tetragonal N3V4 (I4/mmm) / HISS / DOS near EF (about ±0.2 eV): 0.330 states/eV per atom
LaSnSe (P4/nmm), (100) surface, 12.5 Å film / HSE12 (remark: doubtful: it includes the strain energy of another functional's geometry) / surface formation energy: 0.9 J/m^2
FeZnSn2O6 (R3), neutral O vacancy (site 1 of 2), 40-atom cell / WC / DOS near EF (about ±0.4 eV): 0.351 states/eV per atom / spin polarization near EF: -90.48 % / net spin magnetization integrated over the cell: 16.09 μB / maximum site-projected spin moment: 3.655 μB
monoclinic Lu2O5Ti (P21/m), neutral Ti self-interstitial, simulation box of 32 atoms / DFT (PBEsol) (remark: doubtful: it relaxed to a cell whose proportions differ from the given one's by over 8%) / net spin magnetization integrated over the cell: 2 μB / maximum site-projected spin moment: 0.355 μB
tetragonal Al3CuNi2 (P4/mmm), (110)-oriented surface, t_film = 6.1 Å / HSE06 hybrid DFT (remark: doubtful: it includes the strain energy of another functional's geometry) / surface formation energy: 1.5 J/m^2
Al5P2AsSb2 (R3m) / DFT (PBEsol) / G_VRH: 35.64 GPa / polycrystalline Young's modulus (Hill): 90.81 GPa / C11: 120.2 GPa / C12: 41.77 GPa / C13: 36.38 GPa
Hf4S2Se5Te (P3m1), neutral S vacancy (site 1 of 2), 48-atom cell / HSE06+D3(BJ) / DOS near EF (about ±0.4 eV): 0.162 states/eV per atom
Bi2InS4I (C2/m), (010) surface, 3.9 Å film / HISS+SOC / calculated Eg (direct): 2.776 eV
monoclinic B2NiRh3 (C2/m), neutral B vacancy (6-fold site), vs. pure elements, 36 atoms/cell / DFT (PBEsol) / energy of formation: 2.5 eV
monoclinic Cd3MgS3Te (Cm), neutral Cd vacancy (site 4 of 6), vs. pure elements, 32 atoms/cell / HSE06 hybrid DFT (remark: doubtful: it includes the strain energy of another functional's geometry) / energy of formation: 2.6 eV
orthorhombic RuV2 (Cmcm), (001)-oriented surface, t_film = 4.2 Å / r2SCAN meta-GGA / DOS near EF (about ±0.2 eV): 1.143 states/eV per atom
hexagonal Co5Ge3 (P63/mcm), (10-11)-oriented surface, t_film = 3.7 Å / HSE06 hybrid DFT / DOS near EF (about ±0.2 eV): 0.213 states/eV per atom / spin polarization near EF: 47.20 % / maximum site-projected spin moment: 2.065 μB